Simulation summary

Q: What does r²SCAN give for osmium diffusion via vacancies in molybdenum disilicide (I4/mmm) (substitutional on the Mo site, paired with V_Mo) (remark: not checked against measurements; an upper bound; activation energies built on it missed their lab check)?
A: The in-plane migration barrier, (001) plane is 6.37 eV, the upper bound on the barrier to 3D long-range migration, E_m is 8.57 eV and the E_saddle,max (solute hops) − E_min (solute–vacancy pair) is 5.67 eV.